Computed values

slab of Si(111) whose top-layer atoms are each capped with one H, etch step (*Si)SiH2(OH) + H(g) → *Si• + SiH3(OH)(g) (H• breaking the last Si-Si back bond), computational cell spanning 1.15 nm² in the surface plane; r2SCAN+rVV10; ZPE(separated products) − ZPE(separated reactants): 0.17 eV